First-principles data

When a neutral Sc vacancy in Sc4TiAs5 (space group I4/m) (40-atom cell, from the pure elements) is calculated with DFT (LDA) (remark: doubtful: it includes the strain energy of another functional's geometry), the formation energy is 4.63 eV. When a neutral Sb interstitial in ScSb (space group P63/mmc) (32-atom cell, Sb-rich) is calculated with r²SCAN+SOC (remark: doubtful: it includes the strain energy of another functional's geometry), the formation energy is 2.74 eV. When a neutral vacancy on the Pd sublattice (VPd) (4-fold site) in tetragonal Sr₂PtPd₃Ga₄ (space group P4̄m2) (30-atom host supercell, chemical potentials taken from the elemental phases) is calculated with PET-OMat-S (machine-learned potential), the formation energy is 1.15 eV. We ran MS0 on a neutral Al-on-La antisite (next to 2 Al, 6 Ga and 4 La) in La3Ga3Al (space group P-1) (28-atom cell, from the pure elements) (remark: doubtful: it includes the strain energy of another functional's geometry) and found that its formation energy is 1.26 eV. When a neutral vacancy on the Cs sublattice (VCs) in elpasolite Cs₂NaBiCl₆ (30-atom host supercell, chemical potentials taken from the elemental phases) is calculated with DFT (PBEsol), the formation energy is 5.06 eV. When a neutral Pb-on-Sn antisite (PbSn) in orthorhombic Mg₂PbSnSe₄ (space group Pmm2) (32-atom host supercell, chemical potentials taken from the elemental phases) is calculated with r²SCAN+SOC (remark: doubtful: it includes the strain energy of another functional's geometry), the formation energy is -0.36 eV. When a neutral vacancy on the F sublattice (VF) in trigonal ordered In₀.₅Ga₀.₅F₃ (space group P3̄1c) (48-atom host supercell, chemical potentials taken from the elemental phases) is calculated with BEEF-vdW (remark: doubtful: it includes the strain energy of another functional's geometry), the formation energy is 4.92 eV. When a neutral vacancy on the P sublattice (VP) (site 2 of 2) in monoclinic Al₃N₂P (space group Cm) (36-atom host supercell, chemical potentials taken from the elemental phases) is calculated with hybrid DFT (HSE06) (remark: doubtful: it includes the strain energy of another functional's geometry), the formation energy is 1.90 eV.